When NaCaSbO4 (P2/m) (ion: Na, by: vacancy, directions: 1) is calculated with a learned potential (on structures that it relaxed and DFT didn't), the vacancy-mediated Na migration barrier (MLIP) is 0.25 eV.
We ran a learned potential (on structures that it relaxed and DFT didn't) on CaNaCl<sub>3</sub> (#44) (ion: Na, by: vacancy, directions: 1) and found that its vacancy-mediated Na migration barrier (MLIP) is 0.45 eV.